HSE06-D3(BJ) on r2SCAN+rVV10 geometries predicts that a parallel bilayer of InSe in AbbA AbbA stacking (at +1% biaxial strain, sites lettered from the bottom, anions in capitals) (remark: not checked against measurements; sensitive to the layer spacing, which this method didn't relax) has a relative stacking energy (AbbA BccB set to zero) of 143.79 meV per unit cell.